First-principles data

Calculations on Y2CuInS4 (Cmcm) with r2SCAN + SOC (remark: The undoped crystal's own electrons and holes change the coefficient by 10 μV/K or more up to 10¹⁸ per cm³ at 900 K, and the second set's often at heavier doping and lower temperature too. Those values hang on the gap, and on giving electrons and holes the same relaxation time. r2SCAN usually makes a gap too narrow. HSE06 gives these bands a gap of 1.35 eV) yield an intrinsic thermopower at 600 K with a scattering rate proportional to the density of states of 62 μV/K and an intrinsic thermopower at 900 K with a scattering rate proportional to the density of states of -53 μV/K.